| Crystal | System | Functional | Remark | Result |
|---|---|---|---|---|
| Sc(Me-amd)3 adsorbed on Al/Sc-terminated Al3Sc(111) precovered with 6.9 CH3 per nm² | 2.03 nm² cell, Me-amd: N,N'-dimethylacetamidinate | rev-vdW-DF2 | this method missed its lab check on clean surfaces | adsorption energy (negative values indicate binding) -0.87 eV |
| SiMe2(NMe2)2 adsorbed on bare monoclinic HfO2(001) | 0.95 intact molecules per nm² | ωB97M-V//r2SCAN+rVV10 | not checked against measurements; the surface is metastable, as it has a lower form; a bond of the surface opens | E_ads (negative for stable adsorption) -2.15 eV |
| Ir(CH2CHCH2)(CO)3 adsorbed on Ir(211) precovered with 2.2 CH2CHCH2 per nm² | 1.82 nm² cell | RPBE//rev-vdW-DF2 | the same calculation in rev-vdW-DF2 missed its lab check on clean surfaces; it may split as it lands | adsorption energy (negative values indicate binding) -0.72 eV |
| O2 adsorbed on Rh(100) | - | optB88-vdW//rev-vdW-DF2 | the same calculation in rev-vdW-DF2 missed its lab check | adsorption energy (negative values indicate binding) -1.97 eV; E_f (vs. H2O(g), H2(g)) 2.80 eV |
| SiHMe3 adsorbed on bare β-Si3N4(0001) | 0.67 intact molecules per nm² | r2SCAN+rVV10 | not checked against measurements; the surface is metastable, as it has a lower form; at best metastable, as a reacted form is lower in r2SCAN+rVV10 | E_ads (negative for stable adsorption) -1.49 eV |
| SiH2(NEt2)2 adsorbed on bare wurtzite ZnO(10-10) | coverage 0.54 per nm², intact | rev-vdW-DF2//r2SCAN+rVV10 | not checked against measurements; partly dissociated, with a bond stretched by over 18% | E_ads (negative for stable adsorption) -2.51 eV |
| IrF6* on Si-terminated IrSi(011) (b < a < c) at a preadsorbed Ir coverage of 19.1 nm⁻² | 1.57 nm² surface supercell | RPBE//rev-vdW-DF2 | the same calculation in rev-vdW-DF2 missed its lab check on clean surfaces | adsorption energy (negative values indicate binding) -0.97 eV |
| HNMe2 adsorbed on hydroxylated tetragonal SrTiO3(001), SrO-ended, with 3.3 OH that bridge two Sr and 3.3 lattice OH per nm² | 0.83 intact molecules per nm² | HSE06-D3//r2SCAN+rVV10 | not checked against measurements; the real surface's reconstruction is left out; the surface is metastable, as it has a lower form | E_ads (negative for stable adsorption) -0.92 eV |